Relaxed structures from a DFT study of the reaction SiH3Cl* → SiH2Cl* + H* on Si-terminated TaSi2(10-12) precovered with 15.7 F per nm²

They can include metastable forms and reference structures, such as a clean host or a free molecule. Learned potentials proposed many of the starting structures, and made any amorphous part.

A slab (F24Si60Ta27), relaxed in rev-vdW-DF2 with the first 45 atoms held:
111
Lattice="14.3049 0 0 -4.6427 10.6756 0 0 0 25" pbc="T T F"
Si 10.787 1.638 6
Si 6.519 2.264 6.038
Si -0.298 5.197 6
Si 9.74 5.822 6.038
Si 2.923 8.755 6
Si -1.344 9.381 6.038
Si 13.721 0.529 6.488
Si 2.636 4.087 6.488
Si 5.857 7.646 6.488
Ta 8.317 0.564 6.88
Si 4.068 1.101 6.86
Ta 11.538 4.123 6.88
Si 7.289 4.66 6.86
Ta 0.454 7.681 6.88
Si 10.509 8.218 6.86
Ta 0.257 3.004 7.31
Ta 3.478 6.563 7.31
Ta 6.698 10.121 7.31
Ta 1.67 0.107 7.74
Ta 4.891 3.665 7.74
Ta 8.112 7.224 7.74
Si 9.069 3.049 7.759
Si -2.015 6.607 7.759
Si 1.205 10.166 7.759
Si 12.182 1.921 8.132
Si 1.098 5.48 8.132
Si 4.319 9.038 8.132
Si 6.761 2.045 8.581
Si 2.493 2.671 8.62
Si 9.981 5.604 8.581
Si 5.714 6.229 8.62
Si -1.103 9.162 8.581
Si 8.935 9.788 8.62
Si 9.695 0.936 9.069
Si -1.389 4.494 9.069
Si 1.831 8.053 9.069
Si 0.042 1.508 9.442
Si 3.263 5.067 9.442
Si 6.483 8.625 9.442
Ta 4.291 0.971 9.461
Ta 7.512 4.53 9.461
Ta 10.733 8.088 9.461
Ta 10.536 3.411 9.891
Ta -0.548 6.97 9.891
Ta 2.672 10.528 9.891
Ta 11.926 0.531 10.32
Ta 0.888 4.09 10.333
Si 8.259 7.034 10.308
Ta 4.076 7.614 10.311
Si 5.035 3.442 10.361
Si -2.853 10.567 10.412
Si 8.196 2.317 10.687
Si 11.381 5.887 10.669
Si 0.332 9.465 10.753
Si 12.777 3.036 11.146
Si 2.747 2.423 11.209
Si 5.921 5.995 11.218
Si 1.697 6.654 11.196
Si 9.139 9.626 11.222
Si 4.9 10.204 11.288
Si -2.1 8.452 11.621
Si 5.647 1.36 11.657
Si 8.854 4.968 11.751
Ta 3.438 4.924 11.948
Ta 6.724 8.476 11.894
Si 10.343 1.878 12.025
Ta 0.208 1.387 12.14
Si -0.754 5.508 12.092
Si 2.486 9.03 12.072
Ta 6.582 3.798 12.447
Ta 9.775 7.393 12.372
Ta 3.403 0.255 12.501
Ta 7.856 0.859 12.824
Ta 11.134 4.411 12.765
Ta 0.102 7.971 12.857
Si 0.9 3.996 12.988
Si 4.488 7.954 13.05
Si 7.424 6.448 13.244
Si 8.906 3.107 13.449
Si -2.308 6.703 13.484
Si 12.411 0.64 13.637
F 3.964 6.354 13.597
F 7.059 9.765 13.587
Si -1.187 3.167 13.833
F 3.719 3.762 13.755
F -2.341 9.838 14.074
F 9.812 8.815 14.192
Si 3.417 2.174 14.326
F 6.083 4.058 14.255
Si -3.943 10.467 14.338
F 1.319 6.753 14.408
F 6.447 0.62 14.63
F 11.209 1.261 14.562
F 0.923 8.981 14.635
Si 0.3 10.545 14.56
F 9.808 3.899 14.653
F -1.353 7.48 14.656
F 4.22 10.635 14.678
F 7.402 6.23 14.847
Si 1.293 5.199 14.959
F 13.222 0.076 15.058
Si 4.38 9.033 15.131
F 2.097 2.49 15.211
F -0.944 2.867 15.414
F 4.556 2.291 15.463
F 2.626 5.127 15.81
F 1.101 0.008 15.877
F 0.094 5.236 15.996
F 5.716 9.026 15.986
F -0.23 10.512 16.065
F 3.185 8.801 16.151
